Calculated properties

[r2SCAN+rVV10] non-crystalline SiBCN with 8 atom % H (represented by Si28B24N54C8H10), reaction Si-C + CH3OH → Si-OCH3 + H-C of one molecule with one Si-C bond, a single typical 1.9 Å bond between the attacked Si (bound to 2 N, 2 C) and the leaving C (bound to 2 B, 2 Si, angles to the bond 95°, 115°, 130°) (remark: the glass is a bond-switching model; other bonds change too; this glass's gap and easiest reactions may be those of defects; the attacked bond doesn't fully break): ZPE of the transition state minus that of the free gas and the empty glass = 0.00 eV, ZPVE contribution to the reaction energy ΔEr (w.r.t. the gas-phase reactant and guest-free glass) = 0.10 eV
[r2SCAN+rVV10] uncovered (110) surface of TiO2 in the rutile structure, ligand transfer O* + PCl3 → O-PCl2* + Cl*, which hands Cl to a top Ti atom (originally bonded to 5 O), lateral cell area of 1.15 nm² (remark: its electronic state is in doubt; other bonds change too; sensitive to the slab's thickness; the saddle covers only a later part of the step): change in zero-point energy from the separated reactants to the transition state = 0.08 eV
[r2SCAN+rVV10] amorphous As2Se3 network, reaction As-As + HCl → As-Cl + H-As of one molecule with one As-As bond, chosen typical bond 2.5 Å, attacked As 2×Se + 1×As, leaving As 2×Se + 1×As at 89°, 101° to the bond (remark: a learned potential made the glass; the highest of 2 saddles): ZPE of the transition state minus that of the free gas and the empty glass = 0.03 eV
[r2SCAN+rVV10] amorphous Zn2SiO4, reaction Zn-O + CH3OH → Zn-OCH3 + H-O of one molecule with one Zn-O bond, at one 1.97 Å bond picked as typical, with the attacked Zn bonded to 4 O, and the leaving O to 1 Si and 2 Zn at angles of 117° and 130° to the bond (remark: a learned potential made the glass; other bonds change too; rough, as the saddle's unstable mode wasn't resolved; leaves out any barrier to the bond's final parting; includes a lasting rearrangement of the glass): ZPE of the transition state minus that of the free gas and the empty glass = 0.05 eV